compound & space group & functional & remark & result \\
\hline
Ir-Au-Zn compound Ir$_{2}$AuZn$_{3}$ & Cmmm & r2SCAN & metallic, and in good metals electrons carry most of the heat & bulk over shear modulus 2.57; longitudinal sound speed 4.44 km/s; transverse sound speed 2.25 km/s; mean sound speed 2.52 km/s; Debye temperature 311 K; minimum lattice thermal conductivity 0.85 W/(m K) \\
La-Mg-Pt-Zn compound La$_{2}$MgPt$_{3}$Zn$_{4}$ & P$\bar{4}$m2 & r2SCAN & - & mean Bader basin volume (La) 21.8 Å³; mean Bader basin volume (Mg) 6.5 Å³; mean Bader basin volume (Pt) 27.0 Å³; mean Bader basin volume (Zn) 16.6 Å³ \\
C8H6BrNS & P212121 & r²SCAN+rVV10 & - & electron mass (along a) 8.0 m_e; electron mass (along c) 11 m_e; electron mass (along b) 30 m_e \\
Mo-Ni-Al compound Mo$_{12}$NiAl$_{3}$ & Pmmm & r2SCAN & - & electrons per atom (filled shells, Mo 4d) 5.3; band centre from the Fermi level (filled shells, Mo 4d) -2.58 eV; electrons per atom (filled shells, Ni 3d) 8.7; band centre from the Fermi level (filled shells, Ni 3d) -2.02 eV; electrons per atom (filled shells, Al 3p) 2.2; band centre from the Fermi level (filled shells, Al 3p) -3.19 eV \\